DFT results

r2SCAN+rVV10 gives the (100) surface of Ca3SiO [Pm-3m] a surface energy per unit area of 1.17 J/m².
DFT (PBE) gives hexagonal ScMgGa(112̄0) surface [No. 189] a surface energy per unit area of 1.17 J/m².
r2SCAN+rVV10 gives the (010) surface of CrB-type VB [Cmcm] a surface energy per unit area of 4.39 J/m².
r2SCAN+rVV10 gives the (10-11) surface of ThIr3Sn2 [P6/mmm] (remark: perhaps lowered by a distortion) a surface energy per unit area of 1.06 J/m².
DFT (PBE) predicts that B2 ScIr(111) surface [No. 221] has a surface energy per unit area of 2.08 J/m².
DFT (r2SCAN) gives tetragonal CaIrSi₃(112) surface [No. 107] a surface energy per unit area of 1.25 J/m².
DFT (PBE) gives tetragonal CaNi₂As₂(103) surface [No. 139] (no spin) a surface energy per unit area of 0.57 J/m².
DFT (r2SCAN) predicts that hexagonal LaLu₂Cu₃Si₃(0001) surface [No. 187] (another cut) has a surface energy per unit area of 1.59 J/m².
r2SCAN+rVV10 predicts that rhombohedral RhF₃(112̄6) surface [No. 167] (remark: may be polar) has a surface energy per unit area of 1.62 J/m².
DFT (r2SCAN) gives hexagonal PrNiHgH₂(101̄2) surface [No. 194] (no spin) a surface energy per unit area of 0.88 J/m².
r2SCAN+rVV10 predicts that cubic antiperovskite Li₃OCl(210) surface has a surface energy per unit area of 0.82 J/m².
r2SCAN+D4 predicts that tetragonal CuKrI(102) surface [No. 129] has a surface energy per unit area of 0.12 J/m².
r2SCAN+rVV10 gives cubic Pt₃O₄(211) surface [No. 223] a surface energy per unit area of 1.88 J/m².
r2SCAN+rVV10 predicts that the (111) surface of CaZnSe2 [P-4m2] has a surface energy per unit area of 0.13 J/m².
r2SCAN+D4 gives the (001) surface of GeI2 [Pmmn] a surface energy per unit area of 0.09 J/m².
r2SCAN+rVV10 predicts that the (100) surface of AgAuO2 [C2/m] has a surface energy per unit area of 0.43 J/m².
r2SCAN+rVV10 predicts that trigonal K₂TiCl₆(0001) surface [No. 162] has a surface energy per unit area of 0.05 J/m².
DFT (PBE) gives the (001) surface of CsSc4Ru2Te2 [P4/mmm] a surface energy per unit area of 0.19 J/m².
DFT (PBE) gives hexagonal BaZnGe(101̄1) surface [No. 187] a surface energy per unit area of 0.64 J/m².
DFT (r2SCAN) predicts that orthorhombic HfPd(010) surface [No. 63] has a surface energy per unit area of 1.72 J/m².
DFT (r2SCAN) predicts that orthorhombic DyAcSi(201) surface [No. 62] has a surface energy per unit area of 0.90 J/m².
r2SCAN+rVV10 predicts that tetragonal Ta₂NbBi(001) surface [No. 139] has a surface energy per unit area of 0.26 J/m².
r2SCAN+rVV10 gives cubic LuPt(211) surface [No. 221] a surface energy per unit area of 1.61 J/m².
DFT (PBE) gives tetragonal ThFe₂Si₂(103) surface [No. 139] (no spin) a surface energy per unit area of 1.81 J/m².
DFT (r2SCAN) predicts that tetragonal BaPt₂Al₂(112) surface [No. 139] has a surface energy per unit area of 0.97 J/m².
DFT (r2SCAN) gives the (310) surface of HfZr2 [C2/m] a surface energy per unit area of 1.81 J/m².
r2SCAN+rVV10 predicts that the (0001) surface of BiAs [R3m] (remark: may be polar) has a surface energy per unit area of 0.49 J/m².
DFT (r2SCAN) predicts that the (10-10) surface of Ba2NiSi3 [P-62m] (no spin) has a surface energy per unit area of 0.62 J/m².
DFT (PBE) gives Cr3Si-type Nb₃Al(110) surface a surface energy per unit area of 2.15 J/m².
r2SCAN+rVV10 predicts that orthorhombic ThCoGa₄(110) surface [No. 63] (no spin) has a surface energy per unit area of 1.62 J/m².
r2SCAN+rVV10 gives the (110) surface of Ra2RuH6 [Fm-3m] a surface energy per unit area of 0.71 J/m².
r2SCAN+rVV10 predicts that the (111) surface of Li2PtAl [F-43m] has a surface energy per unit area of 1.02 J/m².